Task: estimate the DD-RSH-CAM result for interstitial Ar in low quartz (SiO$_2$) (remark: a lower state may be missing; this method missed its lab check).
Answer: only stable charge state q 0.00 e

Task: estimate the r²SCAN result for a Ga atom (bonded to 4 O; 2.96 Å from the defect) at an O vacancy holding two H (charge 0; as two H on metals; the missing O was bonded to 2 Ga and 1 Zn; nearest metals Ga at 1.9 Å, Zn at 2.1 Å, Ga at 2.2 Å, In at 3.4 Å and Ga at 3.7 Å) in low-density a-InGaZnO$_4$ model with ρ = 5.24 g·cm⁻³ (remark: such values missed their lab check; a learned potential made the glass).
Answer: ⁷¹Ga quadrupolar coupling constant C_Q -17.9 MHz and quadrupolar asymmetry 0.47

Task: estimate the PBEsol at r2SCAN's lattice result for interstitial N next to interstitial N in monoclinic HfO2 in P21/c (charge +4, Ci symmetry, local vibrational mode: the 3rd highest of 5, shared by the defect's N and N) (remark: its lab check passed, but had no case like this).
Answer: mode frequency (harmonic) 869 cm^-1

Q: What does transition-state theory on r2SCAN+rVV10 give for dichlorobis(cyclopentadienyl)hafnium adsorbed on a full inhibitor layer of bis(dimethylamino)dimethylsilane (bound by SiMe2(NMe2)2 → SiC6H17N2* + ½ H2; 1.9 per nm²), less one molecule per cell, on bare Ru(0001) surface (A = 1.57 nm², P = 10 Pa) (remark: not checked against measurements; with estimated vibrations)?
A: The log10 of the equilibrium fractional coverage by the intact molecule at 250 °C, ignoring reactions is -2.8.